Computed values

Crystal, Space group, Method, Result
CuCNH2S2, P212121, r2SCAN, NLO coefficient d_powder 0.59 pm/V; max. d_SHG (all polarizations parallel) 0.80 pm/V; nonlinear optical Miller delta δM 0.007 pm/V
Al₂F₂O₈P₂Sr, "P2₁2₁2₁, No. 19", r2SCAN, NLO coefficient d_powder 0.04 pm/V; max. d_SHG (all polarizations parallel) 0.06 pm/V; nonlinear optical Miller delta δM 0.011 pm/V
ordered CdTe₀.₅Se₀.₂₅S₀.₂₅, "I4̄2m, No. 121", r2SCAN, NLO coefficient d_powder 33.6 pm/V; max. d_SHG (all polarizations parallel) 45.9 pm/V; nonlinear optical Miller delta δM 0.164 pm/V
tribarium tungstate (Ba₃WO₆), "P1̄, No. 2", r2SCAN, NLO coefficient d_powder 0.00 pm/V; max. d_SHG (all polarizations parallel) 0.00 pm/V
Ga2Te3, Cc, r2SCAN, NLO coefficient d_powder 149 pm/V; max. d_SHG (all polarizations parallel) 293 pm/V; nonlinear optical Miller delta δM 0.208 pm/V
beta-sodium aluminum dioxide, -, r2SCAN, NLO coefficient d_powder 0.25 pm/V; max. d_SHG (all polarizations parallel) 0.54 pm/V; nonlinear optical Miller delta δM 0.075 pm/V
Ag₂BaS₄Si, "I222, No. 23", r2SCAN, NLO coefficient d_powder 5.11 pm/V; max. d_SHG (all polarizations parallel) 6.98 pm/V; nonlinear optical Miller delta δM 0.052 pm/V
In₄P₄SZn, "R3m, No. 160", r2SCAN, NLO coefficient d_powder 45.2 pm/V; max. d_SHG (all polarizations parallel) 72.1 pm/V; nonlinear optical Miller delta δM 0.099 pm/V